First-principles data

| Compound | System | Theory | Remark | Result |
|---|---|---|---|---|
| low-density amorphous InGaZnO$_{4}$ (5.24 g/cm³) | Ga atom (neighbours O at 1.83, 1.84, 1.92 and 1.96 Å; nearest metal Zn at 3.12 Å; 1.78 Å from the defect) at an O vacancy (charge +2; the missing O was bonded to 2 Ga and 1 Zn; nearest metals Ga at 1.8 Å, Ga at 2.0 Å, Zn at 2.3 Å, Zn at 3.0 Å and Zn at 3.7 Å) | LAK ΔSCF on r2SCAN geometries | not checked against measurements; a learned potential made the glass; includes a lasting rearrangement of the glass; without the cell's charged background, about 0.2 eV higher per unit of positive charge | Ga 2p chemical shift in binding energy, referenced to the average of all Ga sites in the defect-free film 0.38 eV |
| beta-Ga$_{2}$O$_{3}$ | C–Cl complex (C$_\text{O}$–Cl$_\text{O}$), charge -1, on the O site with 4 Ga at 1.87 to 2.07 Å and the O site with 3 Ga at 1.84 to 1.94 Å, atom: Ga with 1 C at 1.95 Å, 4 O at 1.98 to 2.09 Å and 1 Cl at 2.50 Å, 1.9 Å from the defect | r2SCAN ΔSCF | such values missed their lab check, which had only other elements | Ga 2p binding energy shift with respect to the corresponding site in the pristine bulk -1.02 eV; Ga 2p BE shift referenced to the mean over Ga sites in the pristine host -1.06 eV; initial-state contribution to the Ga 2p core-level shift relative to the same site in the perfect crystal -0.67 eV; final-state term of the Ga 2p CLS (referenced to the equivalent site in the defect-free bulk) -0.35 eV |
| alpha-GaN | P–vacancy complex (P$_\text{N}$–V$_\text{N}$), charge -1, atom: Ga with 2 N at 1.99 Å, 1 P at 2.29 Å and 1 Ga at 2.49 Å, 1.7 Å from the defect | HSE06 ΔSCF on r2SCAN geometries | such values missed their lab check, which had only other elements | change in gallium 2p binding energy from its perfect-crystal value -0.95 eV |